{"formula": "ordered SnTe1.5Se0.5", "sg": "R-3m, #166", "xc": "r²SCAN", "V/N [Å³ per atom]": 32.4}